Computed values

| compound | symmetry | case | functional | remark | result |
|---|---|---|---|---|---|
| CeIrAl4Ge2 | P4/mmm | - | PBEsol+SOC | doubtful: the average over energy may be far from the value at the Fermi level itself, and can even change the other way | N(E) within ~0.2 eV of E_F 1.151 states/eV per atom |
| AuCd-type MoIr | - | - | LDA | - | N(E) within ~0.2 eV of E_F 0.648 states/eV per atom; mean magnitude of the group velocity on the Fermi surface 5.655 10⁵ m/s |
| In2TiFCl4 | P4/mmm | - | PBEsol | - | N(E) within ~0.2 eV of E_F 0.554 states/eV per atom; spin polarization around the Fermi energy 100 %; maximum atom-resolved spin moment 0.873 μB |
| Pt4CoAl5 | P4/mmm | with the lattice vectors of Rh4CoAl5 | r2SCAN | - | N(E) within ~0.2 eV of E_F 0.298 states/eV per atom; spin polarization around the Fermi energy 9.01 %; maximum atom-resolved spin moment 0.963 μB |